Calculated properties

Within LC-ωPBE-D3(BJ)/SMD//B3LYP-D4, the aqueous cleavage of the B-O bond of [BF3-OH]⁻ by HF (3 further explicit waters, etchant at 1 mol/L, direct path with no adduct) (remark: this method missed its lab check) is found to have a maximum Gibbs energy rise from the reactants or any minimum to a later transition state at 25 °C of 119.7 kJ mol⁻¹ and a decadic logarithm of the Eyring–Polanyi rate per bond in s⁻¹ at 25 °C with etchant at 1 mol dm⁻³ of -8.2.